| Compound | Space group | System | Functional | Result | experiment |
|---|---|---|---|---|---|
| Zr3Ti6SbO20 | P1 | - | r2SCAN | density ρ 5.12 g/cm3; ΔE vs. competing phases 20 meV per atom; crystal binding energy relative to isolated atoms 6.73 eV atom⁻¹ | - |
| K8Hg2In5VTe16 | P-42m | interstitial Cu | r²SCAN+rVV10 | binding energy of a single interstitial Cu atom 0.07 eV; ΔV_rel(Cu_i) 8.8 Å^3; total magnetic moment of the cell with one extra Cu atom relative to the pristine cell 1 Bohr magnetons | - |
| tetragonal CaCl6Sn2 | P4_2/mnm | face: (0 0 1) | PET-OMat, on slabs that it relaxed and DFT didn't | average surface energy of the equilibrium crystal shape from slabs relaxed only with a machine-learning potential 0.14 J/m²; area fraction of the dominant facet family in the Wulff shape (slabs relaxed by MLIP only) 35 %; flatness of the Wulff construction from ML-relaxed slabs without DFT relaxation 1; equilibrium morphology elongation from slabs optimized solely with a machine-learned force field 1.02; Wulff shape sphericity from slabs relaxed only with a machine-learned potential 0.96; {001} area fraction of the Wulff shape (slabs relaxed by MLIP only) 2 % | - |
| tetragonal ordered GaSb0.5As0.5 | I-42d | - | G0W0 with spin-orbit coupling | computed band-gap energy 0.93 eV | GaSb0.5As0.5 (alloy, F-43m): band gap 0.81 eV |